{"formula": "AlIn4As5", "sg": "Cm", "case": "neutral Li_i defect, 30-atom simulation cell, with respect to the elemental phases", "xc": "DFT-r2SCAN", "remark": "doubtful: the cell, or its vacuum, may be too small for this result", "formation enthalpy [eV]": 0.01}
{"formula": "In4PdCe (110) surface", "sg": "Cmcm", "case": "4.4 Å thick layer", "xc": "PBEsol+D3(BJ)", "N(E) within ~0.2 eV of EF [states/eV per atom]": 2.181, "maximum local spin moment [μB]": 0.892}
{"formula": "Pt2Zr2Sr", "sg": "I4/mmm", "case": "neutral Sr_i defect, periodic cell with 25 atoms", "xc": "r2SCAN+D3(BJ)+SOC", "remark": "doubtful: the average over energy may be far from the value at the Fermi level itself, and can even change the other way", "N(E) within ~0.4 eV of EF [states/eV per atom]": 0.557}
{"formula": "Sc2Se3", "sg": "Pnma", "xc": "PET-MAD-S 1.6 (machine-learned potential)", "E_form [eV per atom]": -1.85}
{"formula": "TiLu2MgO6 (010) surface", "sg": "P2_1/c", "case": "11.1 Å thick layer", "xc": "DFT-PBEsol", "EA [eV]": 3.03}
{"formula": "ZnPt5Sc2 (100) surface", "sg": "Pbam", "case": "11.1 Å thick layer", "xc": "DFT-HSE06", "remark": "doubtful: it includes the strain energy of another functional's geometry", "surface energy γ [J/m2]": 2.09}
{"formula": "Pb2NaRbAs2", "sg": "Cm", "xc": "r2SCAN0", "mean atomic volume [Å^3/atom]": 31.5}
{"formula": "tellurium disulfide", "sg": "C2", "case": "atomically thin sheet, 2-layer-thick film", "xc": "HSE06+D3", "computed lowest direct band-gap energy E_dir [eV]": 2.884}